Calculated properties

Task: estimate the AK13 result for AgCuMgSnTe4 (I-4) (+1% uniaxial strain along [001]).
Answer: calculated smallest direct gap 0.601 eV

Task: estimate the SevenNet-0 (machine-learned potential) result for cubic perovskite CsYbCl3 (Pm-3m).
Answer: lowest optical phonon at the zone centre (negative if imaginary) 32.20 cm⁻¹

Task: estimate the AM05 result for delafossite CuInO2 (R-3m) (+1.5% uniaxial strain along [11-20]).
Answer: calculated smallest direct gap 0.700 eV

Q: What does DFT (r2SCAN) give for Cu2Te2Se (R-3m)?
A: The volume is 22.2 Å³ per atom.

Task: estimate the hybrid DFT (HSE06) result for fluorite-type PtAl2 (Fm-3m) (+2.4% uniaxial strain along [111]) (remark: without LO-TO splitting).
Answer: top optical phonon 292 cm⁻¹

Q: What does SOGGA give for In5GaAs2Sb4 (C2) (+4.5% biaxial strain parallel to (001))?
A: The lowest optical phonon at the zone centre (negative if imaginary) is 39.66 cm⁻¹.

Q: What does N12 give for Lu2Si2Se7 (C2/m)?
A: The mean electron mass is 0.31 electron masses.

Task: estimate the hybrid DFT (HSE06) result for Y4AsBiSb2 (Cmmm) (-3.6% biaxial strain parallel to (001)).
Answer: volume 27.4 Å³ per atom

Q: What does SOGGA give for wurtzite CdO (P6_3mc) (ε_[1-100] = -1%, uniaxial)?
A: The energy relative to the unstrained cell is 0.209 meV/atom and the uniaxial stress, positive in tension is -0.399 GPa.

Q: What does N12 give for Al3N2P (I-4m2)?
A: The elastic constant C33 is 167.2 GPa, the elastic constant C44 is 97.24 GPa, the Poisson's ratio (Hill average) is 0.297, the Vickers hardness (empirical estimate) is 10.95 GPa, the longitudinal speed of sound in a polycrystal is 9.073 km/s and the transverse speed of sound in a polycrystal is 4.871 km/s.

Task: estimate the DFT-PBEsol result for HfRuIrAl (F-43m).
Answer: bulk modulus 234 GPa

Q: What does DFT (LDA) give for BaMgF2 (R-3m) (remark: without LO-TO splitting)?
A: The top optical phonon is 369 cm⁻¹.